When Co₇Zr₄Ge₆ (Im3̄m) (under biaxial strain of +1.2% in the (111) plane) is calculated with DFT-r2SCAN, the DOS within ~0.4 eV of E_F is 0.479 states/eV per atom. When NiO (nickel oxide) (R3̄m) (under biaxial strain of +1% in the (112̄0) plane) is calculated with DFT-PBEsol, the lattice parameter a is 2.937 Å, the cell length c is 7.161 Å, the density is 7.028 g/cc, the nearest-neighbor distance averaged over all atoms is 2.059 Å, the distance from nickel to the closest atom in its first coordination shell is 2.059 Å and the distance from Ni to its farthest first-shell neighbor is 2.081 Å. As measured, unstrained NiO (NaCl type, rhombohedrally distorted, R-3m) has a = 4.18 Å. As measured, unstrained NiO (trigonal, R-3m) has a density of 6.79 g/cm³ (296 K, X-ray density). We ran DFT-PBE on ordered AlP₀.₂₅As₀.₇₅ (Amm2) ((001) in-plane biaxial strain of +2.25%, no out-of-plane cell relaxation) and found that its strain energy is 10.88 meV atom⁻¹ and its average in-plane stress (σ_xx + σ_yy)/2 (tensile > 0) is 3.285 GPa. We ran DFT-PBE on Nb₅ZrN₆ (Cmmm) (at 3 GPa) and found that its DOS within ~0.4 eV of E_F is 0.456 states/eV per atom.